Computed values

Calculations on a neutral vacancy on the Sn sublattice in C5Si4Sn in P3m1, trigonal (supercell size: 40 atoms) with revPBE+D3(BJ) (remark: doubtful: the moment doesn't fit the electron count, so bands are partly filled on this k-mesh) yield a net spin magnetic moment per cell of 1.113 μ_B and a largest single-site spin moment (m_max) of 0.392 μ_B.

With DFT-PBEsol, we obtain for a neutral vacancy on the O sublattice (site 1 of 3) in Ba2In2O5 (barium indate) in Ima2, orthorhombic (supercell size: 36 atoms) a greatest distance moved by any host atom of 0.379 Å.

Calculations on an AlIn2Sb3(11-20) slab in P3m1, trigonal (film 4.5 angstroms in thickness) with HSE06@PBE yield a theoretical lowest direct band-gap energy E_dir of 1.868 eV.

Calculations on a 2D slab of MoSSe in Cm, monoclinic (layer count 2) with PBE+D3(BJ) (remark: doubtful) yield an E_vac − E_CBM of 3.85 eV.

With DFT-PBEsol, we obtain for the (001) surface of rock-salt ZrC in Fm-3m (9.3 Å film) a surface energy γ of 1.85 J/m^2. When ZrC (Fm-3m) is measured, the mean surface energy is 0.9 J/m².

Calculations on an AlB2N3(100) slab in Imm2, orthorhombic (film 5.5 angstroms in thickness) with DFT-PBE yield an IP of 5.74 eV.

Calculations on HfNi2O6Ti in R3, rhombohedral with r²SCAN0 (remark: doubtful: it includes the strain energy of another functional's geometry) yield an excess enthalpy over a mechanical mixture of R-3 NiTiO3 and R-3 NiHfO3 of 1.954 meV/atom.

With vdW-DF-cx, we obtain for a sheet of YBi2SbS6 in Cm (1 layer) (remark: doubtful) an IP of 6.07 eV.

With MACE-MPA-0 (machine-learned potential), we obtain for WHf3O8 in C222 a volume of 14.2 A^3/atom.

Calculations on CdMgO8Zn6 in Cm, monoclinic with DFT-PBE (remark: doubtful: it includes the strain energy of another functional's geometry) yield a ΔE_f of -1.51 eV per atom.

With PET-OMat-S (machine-learned potential), we obtain for GeSiSn2 in P3m1, trigonal (remark: without LO-TO splitting) a maximum zone-center phonon frequency (no LO-TO splitting) of 305 cm-1.

With DFT (LDA), we obtain for an AsSiTa(100) slab in P4/nmm, tetragonal (film 8.7 angstroms in thickness) an electronic DOS in a window of about ±0.2 eV centered on the Fermi energy of 0.469 states/eV per atom.

Calculations on a B-on-C substitution in CGeSi2 in P63mc, hexagonal (substituted fraction x = 1/8) with PBE+D3 (remark: doubtful: it includes the strain energy of another functional's geometry) yield a substitution energy of -1.54 eV.

With DFT-PBE, we obtain for a GeSi5(010) slab in Imm2, orthorhombic (H-passivated thin film, t = 5.8 Å) an E_vac − E_CBM of 3.10 eV.

Calculations on an Ag2Al5Cu3(010) slab in C2/m, monoclinic (film 6.2 angstroms in thickness) with DFT-PBEsol yield an electronic DOS in a window of about ±0.2 eV centered on the Fermi energy of 0.380 states/eV per atom.

With rVV10, we obtain for Ge3N4 in I-43d a theoretical largest spacing between adjacent energy levels near the Fermi level of 1.376 eV and a theoretical energy gap between occupied and unoccupied states of 1.376 eV.